First-principles data

HSE06 run on orthorhombic HfO2 (hafnium oxide) (Pca21), Ru on the Hf site (Ru(Hf)) finished: nearest-neighbor Ru-O distance (charge state 0) = 1.93 Å, magnitude of the Ru displacement from its lattice site for defect charge 0 = 0.27 Å, nearest-neighbor Ru-O distance (charge state -1) = 2.00 Å, magnitude of the Ru displacement from its lattice site for defect charge -1 = 0.26 Å, nearest-neighbor Ru-O distance (charge state -2) = 2.07 Å, magnitude of the Ru displacement from its lattice site for defect charge -2 = 0.43 Å
DD-RSH-CAM run on ferroelectric LiNbO3, Ru on the Nb site (Ru(Nb)) finished: nearest-neighbor Ru-O distance (charge state +3) = 1.72 Å, magnitude of the Ru displacement from its lattice site for defect charge +3 = 0.31 Å, nearest-neighbor Ru-O distance (charge state +2) = 1.78 Å, magnitude of the Ru displacement from its lattice site for defect charge +2 = 0.28 Å, nearest-neighbor Ru-O distance (charge state +1) = 1.80 Å, magnitude of the Ru displacement from its lattice site for defect charge +1 = 0.19 Å
DD-RSH-CAM run on rhombohedral LaAlO3 (R-3c), Ru on the Al site (Ru(Al)) finished: nearest-neighbor Ru-O distance (charge state 0) = 1.99 Å, magnitude of the Ru displacement from its lattice site for defect charge 0 = 0.00 Å, nearest-neighbor Ru-O distance (charge state -1) = 2.06 Å, magnitude of the Ru displacement from its lattice site for defect charge -1 = 0.00 Å
HSE06 run on cubic Y2O3 (Ia-3), Ru on the Y site (Ru(Y)), on the 8a site with 6 O neighbours at a mean 2.28 Å finished: nearest-neighbor Ru-O distance (charge state +2) = 1.98 Å, magnitude of the Ru displacement from its lattice site for defect charge +2 = 0.00 Å, nearest-neighbor Ru-O distance (charge state +1) = 2.06 Å, magnitude of the Ru displacement from its lattice site for defect charge +1 = 0.00 Å, nearest-neighbor Ru-O distance (charge state -1) = 2.26 Å, magnitude of the Ru displacement from its lattice site for defect charge -1 = 0.00 Å